At the r2SCAN+rVV10 level, Sc4PtCu2Ga in R-3m shows a V/N of 17 Å³/atom.

At the MACE-MPA-0 (machine-learned potential) level, MnRuSi2 in P21 shows a V/N of 13 Å³/atom.

At the SevenNet-l3i5 (machine-learned potential) level, Sc$_3$Ni$_2$Ag$_3$ in No. 189 shows a V/N of 18 Å³/atom.

According to PET-MAD-S 1.6 (machine-learned potential), SnAl$_2$GeP$_4$ in No. 38 (Amm2 configuration, 0% heteroatomic pairs) has a V/N of 21 Å³/atom.